amorphous indium gallium zinc oxide with an atomic ratio of In:Ga:Zn = 1:3:6, H atom (neighbours Ga at 1.64 Å (which has 4 O), Zn at 1.78 Å (4 O); nearest O at 2.44 and 2.47 Å) at an O vacancy holding one H (charge 0; as H on metal; the missing O was bonded to 1 Ga and 3 Zn; nearest metals Zn at 1.5 Å, Ga at 2.0 Å, Zn at 2.5 Å, Ga at 3.1 Å and Zn at 3.1 Å); HSE06 on r2SCAN geometries (remark: not checked against measurements; a learned potential made the glass; this form is never the stable one in HSE06); isotropic ¹H HFCC: 12.7 MHz; principal ¹H hyperfine coupling constant of least magnitude: 11.0 MHz; intermediate-magnitude principal value of the ¹H hyperfine tensor: 11.6 MHz; strongest principal hyperfine coupling to the hydrogen-1 nucleus: 15.4 MHz
amorphous indium gallium zinc oxide with an atomic ratio of In:Ga:Zn = 3:2:1, H atom (neighbours Ga at 1.57 Å (which has 3 O), Zn at 1.93 Å (4 O); nearest O at 2.43 and 2.63 Å) at an O vacancy with one H 3.4 Å away (charge 0; as H on metal; the missing O was bonded to 1 Ga and 3 Zn; the metals nearest to the vacant site are Zn at 1.7 Å, Ga at 1.8 Å, Zn at 2.0 Å, In at 3.2 Å and Ga at 3.5 Å); r²SCAN (remark: not checked against measurements; a learned potential made the glass; this form is never the stable one in HSE06); isotropic ¹H HFCC: 4.7 MHz; principal ¹H hyperfine coupling constant of least magnitude: 3.6 MHz; intermediate-magnitude principal value of the ¹H hyperfine tensor: 3.9 MHz; strongest principal hyperfine coupling to the hydrogen-1 nucleus: 6.7 MHz
amorphous indium gallium zinc oxide with an atomic ratio of In:Ga:Zn = 4:2:3, H atom (neighbours In at 1.80 Å (which has 4 O), Zn at 1.85 Å (3 O); nearest O at 2.80 and 2.81 Å) at an O vacancy holding one H (charge 0; as H on metal; the missing O was bonded to 2 In and 1 Zn; nearest metals Zn at 1.8 Å, In at 1.8 Å, In at 3.3 Å, Ga at 3.5 Å and In at 3.5 Å); LAK on r2SCAN geometries (remark: not checked against measurements; a learned potential made the glass; it may ionize in a larger cell; this form is never the stable one in HSE06); isotropic ¹H HFCC: 18.4 MHz; principal ¹H hyperfine coupling constant of least magnitude: 17.5 MHz; intermediate-magnitude principal value of the ¹H hyperfine tensor: 17.9 MHz; strongest principal hyperfine coupling to the hydrogen-1 nucleus: 19.7 MHz
amorphous Ga-Zn oxide (Ga:Zn = 1:2), H atom (neighbours Ga at 1.58 Å (which has 3 O); nearest O at 2.70 and 2.71 Å) at an O vacancy holding one H (charge 0; as H on metal; the missing O was bonded to 2 Ga and 1 Zn; nearest metals Ga at 1.7 Å, Ga at 2.0 Å, Zn at 2.1 Å, Zn at 2.5 Å and Zn at 3.4 Å); LAK on r2SCAN geometries (remark: not checked against measurements; a learned potential made the glass; this form is never the stable one in HSE06); isotropic ¹H HFCC: 73.9 MHz; principal ¹H hyperfine coupling constant of least magnitude: 66.6 MHz; intermediate-magnitude principal value of the ¹H hyperfine tensor: 67.9 MHz; strongest principal hyperfine coupling to the hydrogen-1 nucleus: 87.1 MHz
non-crystalline In-Ga oxide of metal composition In:Ga = 1:1, H atom (neighbours Ga at 1.60 Å (which has 3 O); nearest O at 2.67 and 2.68 Å) at an O vacancy holding one H (charge 0; as H on metal; the missing O was bonded to 1 In and 2 Ga; nearest metals Ga at 2.0 Å, Ga at 2.3 Å, In at 2.4 Å, In at 2.7 Å and In at 3.5 Å); LAK on r2SCAN geometries (remark: not checked against measurements; a learned potential made the glass; this form is never the stable one in HSE06); isotropic ¹H HFCC: 49.9 MHz; principal ¹H hyperfine coupling constant of least magnitude: 45.3 MHz; intermediate-magnitude principal value of the ¹H hyperfine tensor: 46.7 MHz; strongest principal hyperfine coupling to the hydrogen-1 nucleus: 57.9 MHz
amorphous Ga-Zn oxide (Ga:Zn = 2:1), H atom (neighbours Ga at 1.72 Å (which has 3 O), Ga at 1.74 Å (4 O); nearest O at 2.69 and 2.82 Å) at an O vacancy holding one H (charge 0; as H on metal; the missing O was bonded to 2 Ga and 1 Zn; nearest metals Ga at 1.8 Å, Ga at 1.9 Å, Zn at 3.3 Å, Ga at 3.3 Å and Ga at 3.3 Å); HSE06 on r2SCAN geometries (remark: not checked against measurements; a learned potential made the glass; the structure isn't a minimum in HSE06; it may ionize in a larger cell; this form is never the stable one in HSE06); isotropic ¹H HFCC: 7.3 MHz; principal ¹H hyperfine coupling constant of least magnitude: 5.1 MHz; intermediate-magnitude principal value of the ¹H hyperfine tensor: 5.3 MHz; strongest principal hyperfine coupling to the hydrogen-1 nucleus: 11.3 MHz
amorphous In-Ga-Zn oxide (In:Ga:Zn = 1:4:1), H atom (neighbours Ga at 1.67 Å (which has 3 O), Ga at 2.16 Å (3 O); nearest O at 2.35 and 2.43 Å) at an O vacancy with one H 2.2 Å away (charge 0; as H on metal; the missing O was bonded to 3 Ga; the metals nearest to the vacant site are Ga at 1.6 Å, Ga at 1.7 Å, Ga at 2.4 Å, Ga at 3.7 Å and Ga at 3.7 Å); r²SCAN (remark: not checked against measurements; a learned potential made the glass; this form is never the stable one in HSE06); isotropic ¹H HFCC: 635 MHz; principal ¹H hyperfine coupling constant of least magnitude: 629 MHz; intermediate-magnitude principal value of the ¹H hyperfine tensor: 633 MHz; strongest principal hyperfine coupling to the hydrogen-1 nucleus: 642 MHz
amorphous indium gallium zinc oxide with an atomic ratio of In:Ga:Zn = 1:2:1, H atom (neighbours Ga at 1.59 Å (which has 3 O), Zn at 1.78 Å (3 O); nearest O at 2.15 and 2.53 Å) at an O vacancy with one H 3.4 Å away (charge 0; as H on metal; the missing O was bonded to 1 In, 2 Ga and 1 Zn; the metals nearest to the vacant site are In at 1.8 Å, Zn at 2.0 Å, Ga at 2.5 Å, Ga at 3.2 Å and Ga at 3.3 Å); HSE06 on r2SCAN geometries (remark: not checked against measurements; a learned potential made the glass; this form is never the stable one in HSE06); isotropic ¹H HFCC: -3.3 MHz; principal ¹H hyperfine coupling constant of least magnitude: -0.7 MHz; intermediate-magnitude principal value of the ¹H hyperfine tensor: -4.4 MHz; strongest principal hyperfine coupling to the hydrogen-1 nucleus: -4.9 MHz
amorphous indium gallium zinc oxide with an atomic ratio of In:Ga:Zn = 1:1:2, H atom (neighbours Zn at 1.61 Å (which has 3 O), Zn at 2.21 Å (4 O), In at 2.34 Å (6 O); nearest O at 2.34 and 2.52 Å) at an O vacancy with one H 4.3 Å away (charge 0; as H on metal; the missing O was bonded to 2 In and 2 Zn; the metals nearest to the vacant site are Zn at 1.9 Å, In at 2.1 Å, Zn at 2.2 Å, Zn at 2.6 Å and Zn at 3.2 Å); r²SCAN (remark: not checked against measurements; a learned potential made the glass; it may ionize in a larger cell; this form is never the stable one in HSE06); isotropic ¹H HFCC: 34.4 MHz; principal ¹H hyperfine coupling constant of least magnitude: 33.6 MHz; intermediate-magnitude principal value of the ¹H hyperfine tensor: 33.8 MHz; strongest principal hyperfine coupling to the hydrogen-1 nucleus: 35.9 MHz
amorphous indium gallium zinc oxide with an atomic ratio of In:Ga:Zn = 2:3:1, H atom (neighbours Ga at 1.57 Å (which has 3 O); nearest O at 2.49 and 2.64 Å) at an O vacancy with one H 6.0 Å away (charge 0; as H on metal; the missing O was bonded to 1 In and 2 Ga; the metals nearest to the vacant site are In at 2.0 Å, Zn at 2.2 Å, Ga at 2.5 Å, Ga at 3.0 Å and In at 3.1 Å); LAK on r2SCAN geometries (remark: not checked against measurements; a learned potential made the glass; this form is never the stable one in HSE06); isotropic ¹H HFCC: 3.7 MHz; principal ¹H hyperfine coupling constant of least magnitude: 2.9 MHz; intermediate-magnitude principal value of the ¹H hyperfine tensor: 3.1 MHz; strongest principal hyperfine coupling to the hydrogen-1 nucleus: 5.1 MHz
amorphous indium gallium zinc oxide with an atomic ratio of In:Ga:Zn = 4:1:1, H that isn't a hydroxyl's at an O vacancy holding one H (charge 0; with one electron trapped on metals); HSE06 on r2SCAN geometries (remark: not checked against measurements; a learned potential made the glass; such forms are almost never the stable ones; most sites may ionize in a larger cell; some sites aren't minima in HSE06; some sites ionize in HSE06; some sites have a separate and much higher structure than the next lower charge's); ¹H hyperfine Fermi contact term (10-site average): 34 MHz; ¹H isotropic hyperfine coupling a_iso (lowest of 10 sites): 6.0 MHz; isotropic part of the ¹H hyperfine tensor (highest value among 10 sites): 91 MHz; 1σ scatter of the ¹H Fermi contact coupling over 10 sites: 31 MHz